Computed values

With r²SCAN+rVV10, we obtain for the (11-1) surface of monoclinic C<sub>8</sub>H<sub>8</sub>Br<sub>2</sub>CoN<sub>2</sub>S<sub>2</sub> (C2/c) (terminated by H over H and C) a Co magnetic moment (topmost sites, within atomic spheres) of 2.37 μ_B.
With r²SCAN, we obtain for the (100) surface of monoclinic Pu<sub>3</sub>Si<sub>2</sub> (P2<sub>1</sub>/c) (terminated by Si over Pu) a Pu magnetic moment (topmost sites, within atomic spheres) of 5.13 μ_B.
Calculations on the (210) surface of orthorhombic AsCoRh (Pnma) (terminated by As over Rh) with r²SCAN yield a Co magnetic moment (topmost sites, within atomic spheres) of 1.51 μ_B.
Calculations on the (001) surface of GdCBr (C2/m) (ending in Br over Gd) with r²SCAN+rVV10 yield a Gd magnetic moment (topmost sites, within atomic spheres) of 6.90 μ_B.
With r²SCAN, we obtain for the (001) surface of monoclinic 6H-perovskite Ba<sub>3</sub>CaIr<sub>2</sub>O<sub>9</sub> (terminated by a half-occupied layer of BaO<sub>3</sub> over Ir, BaO<sub>3</sub>, Ca, BaO<sub>3</sub>, Ir, BaO<sub>3</sub> and Ir) an Ir magnetic moment (topmost sites, within atomic spheres) of 0.90 μ_B.
With r²SCAN, we obtain for the (0001) surface of trigonal Mg<sub>2</sub>Rh<sub>3</sub>Te (P-3m1) (terminated by a half-occupied layer of Te over Rh) a Rh magnetic moment (topmost sites, within atomic spheres) of 0.00 μ_B.
Calculations on the (101) surface of orthorhombic GeMnY (Pnma) (terminated by YGe over Y) with r²SCAN yield a Mn magnetic moment (topmost sites, within atomic spheres) of 3.92 μ_B.
Calculations on the (100) surface of Ti6In2O (C2/m) (ending in TiIn over 2 Ti) with r²SCAN yield a Ti magnetic moment (topmost sites, within atomic spheres) of 0.12 μ_B.
Calculations on the (100) surface of triclinic Ba<sub>2</sub>MoNdO<sub>6</sub> (P-1) (terminated by a half-occupied layer of Nd over O) with r²SCAN+U (remark: The ionisation energy lies outside the usual range, so it may be wrong; 4f moments left out) yield a Mo magnetic moment (topmost sites, within atomic spheres) of 0.46 μ_B.
With r²SCAN, we obtain for the (010) surface of monoclinic O<sub>6</sub>SbSr<sub>2</sub>Yb (P2<sub>1</sub>/c) (terminated by O over O and SrO) an Yb magnetic moment (topmost sites, within atomic spheres) of 0.86 μ_B.
With r²SCAN, we obtain for the (101) surface of BaGd2PdO5 (P4/mbm) (ending in Gd over 2 O) a Gd magnetic moment (topmost sites, within atomic spheres) of 6.79 μ_B.
With r²SCAN, we obtain for the (112) surface of orthorhombic CCr<sub>2</sub>SiY (Cmcm) (terminated by Cr over Si) a Cr magnetic moment (topmost sites, within atomic spheres) of 2.30 μ_B.
Calculations on the (001) surface of tetragonal Ba<sub>3</sub>Mo<sub>2</sub>O<sub>7</sub> (I4/mmm) (terminated by O over Ba) with r²SCAN+U yield a Mo magnetic moment (topmost sites, within atomic spheres) of 1.04 μ_B.
Calculations on the (001) surface of monoclinic CoGd<sub>3</sub>Ni (C2/m) (terminated by Gd over Gd and Co) with r²SCAN yield a Gd magnetic moment (topmost sites, within atomic spheres) of 7.25 μ_B and a Co magnetic moment (topmost sites, within atomic spheres) of 1.35 μ_B.
Calculations on the (10-2) surface of monoclinic IrK<sub>2</sub>Na<sub>2</sub>O<sub>4</sub> (P2<sub>1</sub>/c) (terminated by K over Na) with r²SCAN yield an Ir magnetic moment (topmost sites, within atomic spheres) of 1.16 μ_B.
Calculations on the (010) surface of monoclinic chromium niobate (C2/m) (terminated by CrNbO<sub>4</sub> over CrNbO<sub>4</sub>) with r²SCAN+U yield a Cr magnetic moment (topmost sites, within atomic spheres) of 2.37 μ_B.
Calculations on the (001) surface of T′-Nd2CuO4 (I4/mmm) (ending in half a plane of CuO2 over Nd) with r²SCAN (remark: 4f moments left out) yield a Cu magnetic moment (topmost sites, within atomic spheres) of 0.43 μ_B.
With r²SCAN+U, we obtain for a (101)-oriented BaNiPdO4 surface (Imma, orthorhombic) (a half layer of Ni termination above Ba) a Ni magnetic moment (topmost sites, within atomic spheres) of 1.48 μ_B.
With r²SCAN, we obtain for the (001) surface of orthorhombic FeGeTa (Pnma) (terminated by Fe over Ge) a Fe magnetic moment (topmost sites, within atomic spheres) of 2.90 μ_B.
Calculations on the (201) surface of Gd2Cu2Cd (P4/mbm) (ending in Cu over Gd) with r²SCAN yield a Gd magnetic moment (topmost sites, within atomic spheres) of 7.25 μ_B.
With r²SCAN, we obtain for the (10-10) surface of Y3CoAlS7 (P63) (ending in half a plane of Co over S, S, S, Y, Y, S, AlS, Y, S, S, S, S, Y, AlS, S, Y, Y, S, S, S and 2 Co) a Co magnetic moment (topmost sites, within atomic spheres) of 2.15 μ_B.
With r²SCAN, we obtain for the (010) surface of monoclinic FeSi<sub>2</sub>Ti<sub>2</sub> (C2/m) (terminated by FeSi2Ti2 over FeSi2Ti2) a Fe magnetic moment (topmost sites, within atomic spheres) of 2.48 μ_B.
With r²SCAN+U, we obtain for the (11-1) surface of monoclinic CrF<sub>6</sub>Sr (C2/m) (terminated by 2 F over SrCrF<sub>2</sub>) a Cr magnetic moment (topmost sites, within atomic spheres) of 1.60 μ_B.
With r²SCAN, we obtain for the (100) surface of cubic Cr<sub>4</sub>GaS<sub>8</sub> (F-43m) (terminated by 2 S over Cr<sub>2</sub>S<sub>2</sub>) a Cr magnetic moment (topmost sites, within atomic spheres) of 2.54 μ_B.